crystal & system & functional & remark & ¹⁷O quadrupole coupling constant (C_Q) [MHz] \\
\hline
amorphous InGaZnO4 (cooled at 3 K/ps) & O atom (bonded to 2 Ga and 1 Zn; to 3 Ga and 1 Zn without the defect; 3.02 Å from the defect) at an O vacancy holding one H (charge +1; as H on metal; the missing O was bonded to 1 Ga and 3 Zn; nearest metals Ga at 1.8 Å, Zn at 1.9 Å, Zn at 2.9 Å, Zn at 3.1 Å and Ga at 3.3 Å) & HSE06 on r²SCAN geometries & such values missed their lab check; a learned potential made the glass; includes a lasting rearrangement of the glass; the sign means little, as η is near 1 & 3.83 \\